At the r²SCAN level, potassium barium zinc phosphide (K4BaZn6P6) (P312) shows an energy separation to the next conduction band at the CBM of 0.77 eV, a smallest energy separation to the next band among states near the valence band maximum of 0.00 eV, a lowest hole effective mass in any crystal direction of 0.31 m₀, a highest hole effective mass in any crystal direction of 7.95 m₀, a splitting between the spin-up and spin-down valence band maxima of 0.00 eV and a vertical energy spacing from the valence band edge to the next band below of 0.00 eV.
According to r²SCAN, CdIn2TiO6 (R3) has an energy separation to the next conduction band at the CBM of 0.84 eV, a smallest energy separation to the next band among states near the valence band maximum of 0.00 eV, a lowest hole effective mass in any crystal direction of 3.46 m₀, a highest hole effective mass in any crystal direction of 3.82 m₀, a splitting between the spin-up and spin-down valence band maxima of 0.00 eV and a vertical energy spacing from the valence band edge to the next band below of 0.19 eV.
At the r²SCAN level, SiO2 (P212121) shows an energy separation to the next conduction band at the CBM of 0.37 eV, a smallest energy separation to the next band among states near the valence band maximum of 0.00 eV, a lowest hole effective mass in any crystal direction of 2.39 m₀, a highest hole effective mass in any crystal direction of 25.08 m₀, a splitting between the spin-up and spin-down valence band maxima of 0.00 eV and a vertical energy spacing from the valence band edge to the next band below of 0.02 eV.
According to r²SCAN, ZnIn2SiN4 (Pc) has an energy separation to the next conduction band at the CBM of 2.54 eV, a smallest energy separation to the next band among states near the valence band maximum of 0.02 eV, a lowest hole effective mass in any crystal direction of 0.59 m₀, a highest hole effective mass in any crystal direction of 3.15 m₀, a splitting between the spin-up and spin-down valence band maxima of 0.00 eV and a vertical energy spacing from the valence band edge to the next band below of 0.51 eV.
At the r2SCAN+U level, thallium nickel manganese oxide (Tl2NiMnO6) (R3) shows an energy separation to the next conduction band at the CBM of 1.59 eV, a smallest energy separation to the next band among states near the valence band maximum of 0.00 eV, a lowest hole effective mass in any crystal direction of 1.54 m₀, a highest hole effective mass in any crystal direction of 1.62 m₀, a splitting between the spin-up and spin-down valence band maxima of 0.42 eV and a vertical energy spacing from the valence band edge to the next band below of 0.32 eV.
At the r²SCAN level, magnesium hafnium nitride (Mg4HfN4) (Cmcm) shows an energy separation to the next conduction band at the CBM of 1.81 eV, a smallest energy separation to the next band among states near the valence band maximum of 0.04 eV, a lowest hole effective mass in any crystal direction of 0.91 m₀, a highest hole effective mass in any crystal direction of 6.37 m₀, a splitting between the spin-up and spin-down valence band maxima of 0.00 eV and a vertical energy spacing from the valence band edge to the next band below of 0.33 eV.
At the r²SCAN level, Ba3Sn3Si2O13 (P-62m) shows an energy separation to the next conduction band at the CBM of 2.22 eV, a smallest energy separation to the next band among states near the valence band maximum of 0.00 eV, a lowest hole effective mass in any crystal direction of 2.42 m₀, a highest hole effective mass in any crystal direction of 12.66 m₀, a splitting between the spin-up and spin-down valence band maxima of 0.00 eV and a vertical energy spacing from the valence band edge to the next band below of 0.00 eV.
According to r²SCAN, Ag2MgGeS4 (I-42m) has an energy separation to the next conduction band at the CBM of 1.93 eV, a smallest energy separation to the next band among states near the valence band maximum of 0.00 eV, a lowest hole effective mass in any crystal direction of 1.05 m₀, a highest hole effective mass in any crystal direction of 1.50 m₀, a splitting between the spin-up and spin-down valence band maxima of 0.00 eV and a vertical energy spacing from the valence band edge to the next band below of 0.00 eV.
At the r2SCAN+rVV10 level, Bi2HfO4Se (P21/c) shows an energy separation to the next conduction band at the CBM of 0.34 eV, a smallest energy separation to the next band among states near the valence band maximum of 0.00 eV, a lowest hole effective mass in any crystal direction of 0.41 m₀, a highest hole effective mass in any crystal direction of 43.61 m₀, a splitting between the spin-up and spin-down valence band maxima of 0.00 eV and a vertical energy spacing from the valence band edge to the next band below of 0.00 eV.
According to r²SCAN, cadmium gold aluminum sulfide (Cd2AuAlS4) (I-42m) has an energy separation to the next conduction band at the CBM of 2.04 eV, a smallest energy separation to the next band among states near the valence band maximum of 0.26 eV, a lowest hole effective mass in any crystal direction of 1.85 m₀, a highest hole effective mass in any crystal direction of 4.18 m₀, a splitting between the spin-up and spin-down valence band maxima of 0.00 eV and a vertical energy spacing from the valence band edge to the next band below of 0.97 eV.
According to r²SCAN, magnesium titanium nitride (Mg4TiN4) (P-1) has an energy separation to the next conduction band at the CBM of 0.85 eV, a smallest energy separation to the next band among states near the valence band maximum of 0.09 eV, a lowest hole effective mass in any crystal direction of 1.72 m₀, a highest hole effective mass in any crystal direction of 11.27 m₀, a splitting between the spin-up and spin-down valence band maxima of 0.00 eV and a vertical energy spacing from the valence band edge to the next band below of 0.22 eV.
At the r²SCAN level, Na4TeO5 (P-1) shows an energy separation to the next conduction band at the CBM of 1.97 eV, a smallest energy separation to the next band among states near the valence band maximum of 0.00 eV, a lowest hole effective mass in any crystal direction of 11.97 m₀, a highest hole effective mass in any crystal direction of 36.67 m₀, a splitting between the spin-up and spin-down valence band maxima of 0.00 eV and a vertical energy spacing from the valence band edge to the next band below of 0.11 eV.